With r2SCAN+rVV10//rev-vdW-DF2, we obtain for CH3C(C)CHC(CH3)CH2O* + O* → CH3C(C)CHC(CH3)CHO* + OH* on Ru(0001) (remark: the same calculation in rev-vdW-DF2 missed its lab check) an activation energy Ea (reference: reactants adsorbed separately) of 1.88 eV.

Calculations on the reaction CH3CCHC(CH2)O* + O* → CH3CCHC(CH)O* + OH* on Mo(321) with rev-vdW-DF2 (remark: this method missed its lab check) yield an activation energy Ea (reference: reactants adsorbed separately) of 1.32 eV.

With optB88-vdW//rev-vdW-DF2, we obtain for the reaction acac* + NH3* → Hacac* + NH2* on Rh(111) (Hacac: acetylacetone (enol), acac: acetylacetonate) (remark: the same calculation in rev-vdW-DF2 missed its lab check) an activation energy Ea (reference: reactants adsorbed separately) of 0.90 eV.